Calculated properties

* non-crystalline Ga-Zn oxide of metal composition Ga:Zn = 5:1, Ga atom (bonded to 5 O at 1.89 to 2.01 Å), defect-free, quenched sample 4: LAK on r2SCAN geometries (remark: such values missed their lab check; a learned potential made the glass) quadrupole coupling C_Q of ⁷¹Ga -16.9 MHz
* amorphous multicomponent oxide with In, Ga and Zn cations in a mole ratio of 3:2:1, Ga atom (bonded to 4 O at 1.82 to 1.89 Å) (the higher in coupling of 2 such), defect-free, quenched sample 5: r2SCAN with semicore states (remark: such values missed their lab check; a learned potential made the glass; the sign means little, as η is near 1) quadrupole coupling C_Q of ⁷¹Ga -11.8 MHz
* amorphous In-Ga oxide (In:Ga = 1:2), Ga atom (bonded to 4 O and 1 H; to 5 O without the defect; 2.00 Å from the defect) at an O vacancy holding one H (charge -1; as H on metal; the missing O was bonded to 3 Ga; nearest metals Ga at 1.6 Å, Ga at 2.1 Å, Ga at 2.9 Å, In at 3.1 Å and In at 3.4 Å): r2SCAN (remark: such values missed their lab check; a learned potential made the glass; metals trap two of the electrons, and in HSE06 such forms are almost never as stable as charge +1; includes a lasting rearrangement of the glass) quadrupole coupling C_Q of ⁷¹Ga -14.0 MHz, field-gradient asymmetry η 0.40
* non-crystalline Ga-Zn oxide of metal composition Ga:Zn = 1:2, Ga atom (bonded to 4 O; 3.34 Å from the defect) at interstitial H (charge +1; as a hydroxyl; nearest metals Zn at 2.4 Å, Zn at 2.5 Å, Zn at 2.6 Å, Zn at 3.2 Å and Zn at 3.2 Å): HSE06 on r2SCAN geometries (remark: such values missed their lab check; a learned potential made the glass) quadrupole coupling C_Q of ⁷¹Ga 20.2 MHz
* amorphous Ga2O3, Ga atom (bonded to 4 O; 3.32 Å from the defect) at an O vacancy (charge +2; the missing O was bonded to 3 Ga; nearest metals Ga at 1.7 Å, Ga at 2.0 Å, Ga at 2.8 Å, Ga at 3.3 Å and Ga at 3.3 Å): r2SCAN (remark: such values missed their lab check; a learned potential made the glass; includes a lasting rearrangement of the glass) quadrupole coupling C_Q of ⁷¹Ga 11.5 MHz, field-gradient asymmetry η 0.72
* non-crystalline In-Ga oxide of metal composition In:Ga = 1:1, Ga atom (with a share of the trapped electrons; neighbours O at 1.90, 1.93 and 1.93 Å; nearest metal Ga at 2.66 Å; 1.64 Å from the defect) at an O vacancy (charge 0; the missing O was bonded to 3 Ga; nearest metals Ga at 1.5 Å, Ga at 1.6 Å, Ga at 2.4 Å, In at 3.4 Å and Ga at 3.4 Å): HSE06 on r2SCAN geometries (remark: such values missed their lab check; a learned potential made the glass) quadrupole coupling C_Q of ⁷¹Ga -17.5 MHz, field-gradient asymmetry η 0.50
* amorphous multicomponent oxide with In, Ga and Zn cations in a mole ratio of 1:4:1, Ga atom (bonded to 4 O; to 5 O without the defect; 3.75 Å from the defect) at an O vacancy (charge 0; the missing O was bonded to 2 Ga and 1 Zn; nearest metals Ga at 1.5 Å, Ga at 1.6 Å, Zn at 2.7 Å, Ga at 3.0 Å and Ga at 3.5 Å): LAK on r2SCAN geometries (remark: such values missed their lab check; a learned potential made the glass) quadrupole coupling C_Q of ⁷¹Ga 20.7 MHz
* non-crystalline Ga-Zn oxide of metal composition Ga:Zn = 2:1, Ga atom (bonded to 5 O; 3.66 Å from the defect) at an O vacancy holding one H (charge -1; as H on metal; the missing O was bonded to 2 Ga and 1 Zn; nearest metals Zn at 1.8 Å, Ga at 1.8 Å, Ga at 2.4 Å, Ga at 3.0 Å and Ga at 3.2 Å): HSE06 on r2SCAN geometries (remark: such values missed their lab check; a learned potential made the glass; it may ionize in a larger cell; metals trap two of the electrons) quadrupole coupling C_Q of ⁷¹Ga 31.0 MHz
* non-crystalline In-Ga oxide of metal composition In:Ga = 2:1, Ga atom (bonded to 5 O at 1.85 to 2.12 Å), defect-free, quenched sample 8: r2SCAN with semicore states (remark: such values missed their lab check; a learned potential made the glass) quadrupole coupling C_Q of ⁷¹Ga -7.1 MHz
* amorphous multicomponent oxide with In, Ga and Zn cations in a mole ratio of 1:3:6, Ga atom (bonded to 4 O; 3.40 Å from the defect) at an O vacancy holding one H (charge -1; as H on metal; the missing O was bonded to 2 Ga and 2 Zn; nearest metals Zn at 1.8 Å, Zn at 2.2 Å, Ga at 2.7 Å, Ga at 3.1 Å and Ga at 3.4 Å): LAK on r2SCAN geometries (remark: such values missed their lab check; a learned potential made the glass; it may ionize in a larger cell; metals trap two of the electrons, and in HSE06 such forms are almost never as stable as charge +1) quadrupole coupling C_Q of ⁷¹Ga -20.8 MHz
* amorphous In-Ga oxide (In:Ga = 1:5), Ga atom (bonded to 5 O; to 4 O without the defect; 3.50 Å from the defect) at interstitial H (charge -1; as H on metal; nearest metals Ga at 1.5 Å, In at 2.2 Å, Ga at 2.7 Å, Ga at 3.1 Å and Ga at 3.2 Å): HSE06 on r2SCAN geometries (remark: such values missed their lab check; a learned potential made the glass; usually not the lowest form at this charge) quadrupole coupling C_Q of ⁷¹Ga 18.5 MHz
* amorphous multicomponent oxide with In, Ga and Zn cations in a mole ratio of 2:3:1, Ga atom (bonded to 4 O at 1.81 to 1.91 Å), defect-free, quenched sample 3: r2SCAN with semicore states (remark: such values missed their lab check; a learned potential made the glass) quadrupole coupling C_Q of ⁷¹Ga 9.8 MHz
* amorphous multicomponent oxide with In, Ga and Zn cations in a mole ratio of 3:1:2, Ga atom (bonded to 4 O; 3.03 Å from the defect) at an O vacancy holding two H (charge 0; as two H on metals; the missing O was bonded to 4 In; nearest metals In at 2.1 Å, In at 2.2 Å, In at 2.5 Å, In at 2.5 Å and Ga at 3.6 Å): r2SCAN (remark: such values missed their lab check; a learned potential made the glass) quadrupole coupling C_Q of ⁷¹Ga 10.1 MHz, field-gradient asymmetry η 0.79
* amorphous Ga-Zn oxide (Ga:Zn = 1:1), Ga atom (bonded to 5 O; to 4 O without the defect; 2.49 Å from the defect) at interstitial H (charge +1; as a hydroxyl; nearest metals Zn at 2.5 Å, Ga at 2.5 Å, Ga at 2.5 Å, Ga at 2.6 Å and Zn at 2.8 Å): r2SCAN (remark: such values missed their lab check; a learned potential made the glass; includes a lasting rearrangement of the glass) quadrupole coupling C_Q of ⁷¹Ga 23.9 MHz, field-gradient asymmetry η 0.77
* amorphous InGaZnO4, Ga atom (bonded to 4 O; 2.84 Å from the defect) at interstitial H (charge +1; as a hydroxyl; nearest metals In at 2.5 Å, Zn at 2.5 Å, Zn at 2.5 Å, Ga at 2.8 Å and Zn at 3.1 Å): HSE06 on r2SCAN geometries (remark: such values missed their lab check; a learned potential made the glass) quadrupole coupling C_Q of ⁷¹Ga 15.6 MHz
* amorphous In-Ga-Zn oxide (In:Ga:Zn = 1:3:2), Ga atom (bonded to 3 O and 1 H; to 4 O without the defect; 1.45 Å from the defect) at an O vacancy holding one H (charge -1; as H on metal; the missing O was bonded to 2 Ga and 1 Zn; nearest metals Ga at 1.5 Å, Ga at 1.6 Å, Zn at 2.0 Å, Ga at 3.5 Å and Zn at 3.5 Å): LAK on r2SCAN geometries (remark: such values missed their lab check; a learned potential made the glass; metals trap two of the electrons, and in HSE06 such forms are almost never as stable as charge +1) quadrupole coupling C_Q of ⁷¹Ga -17.1 MHz
* amorphous multicomponent oxide with In, Ga and Zn cations in a mole ratio of 1:2:1, Ga atom (bonded to 4 O at 1.80 to 1.89 Å) (the higher in coupling of 2 such), defect-free, quenched sample 5: LAK on r2SCAN geometries (remark: such values missed their lab check; a learned potential made the glass) quadrupole coupling C_Q of ⁷¹Ga 17.8 MHz
* amorphous multicomponent oxide with In, Ga and Zn cations in a mole ratio of 2:1:3, Ga atom (bonded to 4 O; 2.49 Å from the defect) at an O vacancy holding one H (charge -1; as H on metal; the missing O was bonded to 2 In and 2 Zn; nearest metals Zn at 1.7 Å, In at 1.8 Å, Zn at 2.0 Å, In at 2.4 Å and In at 3.5 Å): HSE06 on r2SCAN geometries (remark: such values missed their lab check; a learned potential made the glass; it may ionize in a larger cell; metals trap two of the electrons, and in HSE06 such forms are almost never as stable as charge +1) quadrupole coupling C_Q of ⁷¹Ga 20.9 MHz
* amorphous multicomponent oxide with In, Ga and Zn cations in a mole ratio of 1:1:2, Ga atom (bonded to 4 O at 1.82 to 1.90 Å), defect-free, quenched sample 7: LAK on r2SCAN geometries (remark: such values missed their lab check; a learned potential made the glass; the sign means little, as η is near 1) quadrupole coupling C_Q of ⁷¹Ga 10.6 MHz
* amorphous multicomponent oxide with In, Ga and Zn cations in a mole ratio of 2:1:1, Ga atom (with a share of the trapped electrons; neighbours O at 1.89, 1.94 and 2.01 Å; nearest metal Zn at 2.47 Å; 1.8 Å from the defect) at an O vacancy holding one H (charge -1; as H on metal; the missing O was bonded to 1 In, 1 Ga and 1 Zn; nearest metals Zn at 1.5 Å, Ga at 1.8 Å, In at 2.0 Å, Ga at 2.7 Å and Zn at 3.5 Å): r2SCAN (remark: such values missed their lab check; a learned potential made the glass; the structure isn't a minimum in HSE06; it may ionize in a larger cell; metals trap two of the electrons, and in HSE06 such forms are almost never as stable as charge +1) quadrupole coupling C_Q of ⁷¹Ga -25.1 MHz, field-gradient asymmetry η 0.31